Computed values

| formula | space group | case | theory | remark | result |
|---|---|---|---|---|---|
| Au3Na3H4F2 | Cm | - | r²SCAN | - | cell volume per atom 15.0 A^3/atom |
| Zn5MgS2Se4 | Cm | -1.5% uniaxial strain along [001], other dimensions held | HSE03 | - | calculated E_g 2.62 eV |
| GeSi2 | I41/amd | +1% uniaxial strain along [100] | r²SCAN | without LO-TO splitting | highest optical phonon frequency at Γ 490 cm⁻¹ |
| ZrTa2W3 | P2/m | - | HSE | - | density of states N(E) averaged over approximately E_F ± 0.2 eV 0.751 states/eV per atom |
| NiMgO2 | Pmmm | - | optB88-vdW | - | maximum local spin moment 1.261 μ_B |
| PtSnTe4 | Imma | - | PET-OMAD-S (machine-learned potential) | - | cell volume per atom 29.2 A^3/atom |
| Sn2Hf3S5Se5 | P3m1 | - | r²SCAN+rVV10 | - | hole effective mass m_h* harmonically averaged over directions 0.288 mₑ |
| Lu2AsTe | R-3m | - | HSE | - | lowest zone-center optical phonon frequency (negative if imaginary) 97.51 cm⁻¹ |